Simulation summary

1. Mg4CaBa5 in P4/mmm, #123, (101) slab, 16.7 Å thick layer: LDA density of states within about 0.2 eV of the Fermi level 1.002 states/eV per atom
2. NiMn3Ta2 in P63/mmc, #194: HSEsol theoretical band gap 0.00 eV
3. MnS6F2 in C2/m, #12, 2D sheet, thickness of 2 layers: LDA (remark: not the ground state) largest spin moment on one atom 4.346 μB
4. Al2GaN3 in Cc, #9: GW (G0W0@HSE06) median energy of the optical transitions 10.55 eV
5. Bi2IrLiO6 in R3, #146, O(i)^{0}, 30-site supercell: HSE06 density of states within about 0.4 eV of the Fermi level 0.260 states/eV per atom
6. Pt2S3 in C2/m: HSE06+D3(BJ) density of states within about 0.4 eV of the Fermi level 0.171 states/eV per atom
7. In3AgAs2Te2 in P-4m2, #115, Sn(In) (next to 2 As and 2 Te), 1 in every 12 substituted: PET-OMat-S (machine-learned potential) substitution energy 0.57 eV
8. BeCdHg6Se8 in P-42m, neutral Hg interstitial, 32-atom cell, from the pure elements: r2SCAN (remark: doubtful: it includes the strain energy of another functional's geometry) formation energy 1.98 eV
9. SnPtHf6 in Pm-3, #200, Sn(Pt)^{0}, 32-site supercell: SCAN+rVV10 density of states within about 0.4 eV of the Fermi level 0.785 states/eV per atom
10. Sb2STe2 in Pm, #6, 2D sheet, thickness of 2 layers: HSE06+D3 (remark: doubtful) hole mass (harmonic mean over directions) 0.888 m_e
11. BiSc4Se3 in Fmmm, #69: PET-OMat-S (machine-learned potential) volume 22.4 Å³/atom
12. ZnCo2Sc in Cmcm, #63: vdW-DF-cx net magnetic moment 0.00 μB/atom
13. AuRa2O3 in Immm, #71, (010) slab, 8.9 Å thick layer: r2SCAN ionization energy 3.23 eV
14. CrMgF6 in P312, #149: PBEsol density of states within about 0.2 eV of the Fermi level 0.839 states/eV per atom, spin polarisation near the Fermi level 100 %, shear modulus (Hill average) 37.31 GPa, Young's modulus (Hill average) 92.56 GPa, elastic constant C11 92.71 GPa, elastic constant C12 34.22 GPa
15. YLaPS in R3m, #160, v(S)^{0}, 52-site supercell: HSEsol density of states within about 0.4 eV of the Fermi level 0.291 states/eV per atom
16. Pt4Yb3 in R-3, #148, v(Pt)^{0} (site 1 of 3), 28-site supercell: HLE17 density of states within about 0.4 eV of the Fermi level 0.392 states/eV per atom
17. BiRaO2I in C2/c, #15, N(O), 1 in every 12 substituted: HSE06 theoretical widest gap near the Fermi level 1.939 eV, theoretical gap between filled and empty levels 1.939 eV, net spin moment of the cell 1 μB, largest spin moment on one atom 0.757 μB
18. RhInO3 in Pnma, #62, (100) slab, 10.8 Å thick layer: r2SCAN electron affinity 4.62 eV
19. RhSrKH6 in F-43m, #216, (110) slab, 10.8 Å thick layer: PBEsol electron affinity 2.22 eV
20. AgAu3 in P-6m2, #187: MS0 (remark: doubtful: it includes the strain energy of another functional's geometry) formation energy 0.00 eV/atom
21. Al2SrAs2 in R-3m, #166, Ge(Al), 1 in every 14 substituted: HSE06 theoretical widest gap near the Fermi level 0.248 eV, theoretical gap between filled and empty levels 0.136 eV, net spin moment of the cell 0.991 μB, largest spin moment on one atom 0.123 μB
22. 6R-TaSe2, N(Se) (site 3 of 4), 1 in every 16 substituted: HSE06+D3(BJ) density of states within about 0.4 eV of the Fermi level 0.454 states/eV per atom
23. Ni3Nb in R-3m, #166, (0001) slab, 19.2 Å thick layer: r2SCAN surface energy 2.27 J/m2
24. Ti5Zr2HfN8 in R3m, #160: OFR2 (remark: doubtful: it includes the strain energy of another functional's geometry) formation energy -1.95 eV/atom
25. NiAsS in P213, neutral Ni vacancy, 24-atom cell: BEEF-vdW density of states within about 0.4 eV of the Fermi level 0.429 states/eV per atom
26. Al2Ga5As7 in Imm2, #44, v(Al)^{0}, 28-site supercell: HSE06 (remark: doubtful) theoretical widest gap near the Fermi level 0.737 eV, net spin moment of the cell 0.251 μB, largest spin moment on one atom 0.094 μB
27. LaNiSb in P63/mmc, Bi substituting for Sb, 1 in 8: mBEEF (remark: doubtful: it includes the strain energy of another functional's geometry) substitution energy 0.75 eV
28. AuV6Si in Pm-3, #200, Au(Si)^{0}, 32-site supercell: r2SCAN density of states within about 0.4 eV of the Fermi level 1.116 states/eV per atom, net spin moment of the cell 0.000 μB, largest spin moment on one atom 0.000 μB
29. Ga2ZnCu9 in P4/mmm, #123: r2SCAN lattice constant a 3.633 Å, lattice constant c 10.97 Å
30. CaH2F4 in Fddd, #70, (010) slab, 7.5 Å thick layer: PET-MAD-S 1.6 (machine-learned potential) surface energy 0.50 J/m2
31. Mg2GeSiO6 in P21/c, #14: PBEsol+D3(BJ) hole mass (harmonic mean over directions) 1.518 m_e
32. GaZn3Au4Ba2 in P-4m2, #115, v(Au)^{0} (site 1 of 3), supercell size: 30 atoms, reference: pure elements: r2SCAN formation energy 1.04 eV